{"compound": "Ag3Al4", "space_group": "R-3m", "method": "r2SCAN meta-GGA", "shear modulus [GPa]": 39.6, "modulus of elasticity [GPa]": 105, "Poisson's ratio ν": 0.33, "mass density [g/cm³]": 6.22, "bulk modulus −V(∂P/∂V) [GPa]": 99.4, "universal anisotropic index": 0.47}